First-principles data

1. Mg6PdTi5Br36 (P321): HSEsol calculated band gap with SOC 2.12 eV, ρ 4.00 g/cc, signed distance to the hull of all other phases (positive above) 9 meV per atom